B3LYP-D4/C-PCM with no outer waters run on Ni(C2H8N2)3²⁺ (aq), octahedral, triplet, ligand bound by 6 amine N; ligand, in any protonation state: ethylenediamine finished: distance from the most positive H to its bonded N atom = 1.022 Å, vibrational zero-point energy = 907.0 kJ mol⁻¹, nickel coordination number (CN) = 6